Computed values

Zr4RuRh (P4/mmm), (101) surface, 6.2 Å film | r²SCAN+SOC (remark: doubtful: it includes the strain energy of another functional's geometry) | surface energy 1.95 J m⁻²
hexagonal Ti2CSb(10-10) surface (P63/mmc, no. 194), 11.1 Å thick layer | MACE-MPA-0 (machine-learned potential) | surface energy 1.91 J m⁻²
InGa2AlS6 (C2/c), (001) surface, 6.2 Å film | SCAN+rVV10 (remark: doubtful: it includes the strain energy of another functional's geometry) | surface energy 0.50 J m⁻²
tetragonal VTi4Ge3(101) surface (I4/mcm, no. 140), 8.8 Å thick layer | DFT (LDA) (remark: doubtful: it includes the strain energy of another functional's geometry) | surface energy 2.22 J m⁻²
β-RbCrCl3 (C2/m), (100) surface, 6.0 Å film | MACE-MPA-0 (machine-learned potential) (remark: not the ground state) | surface energy 0.12 J m⁻²
orthorhombic Ni5V(100) surface (Cmmm, no. 65), 3.5 Å thick layer | DFT-PBEsol | surface energy 2.77 J m⁻²
tetragonal Al2Pd5Y(100) surface (I4/mmm, no. 139), 8.2 Å thick layer | DFT (r2SCAN) | surface energy 1.62 J m⁻²
Sr2Ag (Pnma), (001) surface, 11.1 Å film | rev-vdW-DF2 (remark: doubtful: it includes the strain energy of another functional's geometry) | surface energy 0.51 J m⁻²
monoclinic Co2La2Ge2N(010) surface (C2/m, no. 12), 9.8 Å thick layer | DFT-PBEsol | surface energy 1.57 J m⁻²
tetragonal Ni2Zr2GeSb(110) surface (I-42d, no. 122), 4.2 Å thick layer | HISS (remark: doubtful: it includes the strain energy of another functional's geometry) | surface energy 1.83 J m⁻²
rhombohedral RhLa2(11-20) surface (R-3m, no. 166), 4.2 Å thick layer | r²SCAN+SOC (remark: doubtful: it includes the strain energy of another functional's geometry) | surface energy 0.96 J m⁻²
Mn3B4 (Immm), (100) surface, 5.8 Å film | hybrid DFT (HSE06) (remark: doubtful: it includes the strain energy of another functional's geometry) | surface energy 2.76 J m⁻²
KAuO2 (Cmcm), (100) surface, 8.7 Å film | hybrid DFT (HSE06) | surface energy 0.19 J m⁻²
tetragonal Al3CuNi2(110) surface (P4/mmm, no. 123), 8.2 Å thick layer | DFT (r2SCAN) | surface energy 1.58 J m⁻²
monoclinic Hg2MgTe3(010) surface (Cc, no. 9), 20.6 Å thick layer | r²SCAN+D3(BJ) | surface energy 0.37 J m⁻²
tetragonal Y2Sb(100) surface (I4/mmm, no. 139), 8.7 Å thick layer | DFT (r2SCAN) | surface energy 0.98 J m⁻²
Pd8GaTe2 (P-1), (100) surface, 8.1 Å film | hybrid DFT (HSE06) (remark: doubtful: it includes the strain energy of another functional's geometry) | surface energy 0.99 J m⁻²
YRh2GaSi (P4/nmm), (100) surface, 4.1 Å film | DFT-PBEsol | surface energy 1.66 J m⁻²
BiMnO3 (Pnma), (100) surface, 5.6 Å film | DFT-PBEsol | surface energy 0.65 J m⁻²
ZrRuSb (F-43m), (110) surface, 11.1 Å film | DFT (r2SCAN) | surface energy 1.45 J m⁻²
orthorhombic PtK2Sb2(100) surface (Cmcm, no. 63), 13.8 Å thick layer | r²SCAN+rVV10 | surface energy 0.30 J m⁻²
hexagonal FeZrSb(10-10) surface (P63mc, no. 186), 11.2 Å thick layer | hybrid DFT (HSE06) (remark: doubtful: it includes the strain energy of another functional's geometry) | surface energy 1.17 J m⁻²
tetragonal MoTa4(100) surface (I4/m, no. 87), 18.2 Å thick layer | EAM (force field) | surface energy 2.39 J m⁻²
hexagonal InSc4GeC2(11-20) surface (P-6m2, no. 187), 4.9 Å thick layer | DFT (r2SCAN) | surface energy 1.55 J m⁻²